Computed values

compound & case & theory & remark & ¹¹⁵In nuclear quadrupole coupling constant (C_Q) [MHz] & EFG asymmetry parameter η \\
\hline
reduced-density amorphous InGaZnO$_4$ (ρ = 5.24 g cm⁻³) & In atom (bonded to 4 O; to 5 O without the defect; 1.73 Å from the defect) at an O vacancy holding one H (charge -1; as H on metal; the missing O was bonded to 1 In and 2 Zn; nearest metals In at 1.7 Å, Zn at 1.8 Å, Zn at 1.9 Å, Zn at 2.5 Å and Zn at 3.2 Å) & r2SCAN & such values missed their lab check, which had only other elements; a learned potential made the glass; metals trap two of the electrons, and in HSE06 such forms are almost never as stable as charge +1 & 335 & 0.20 \\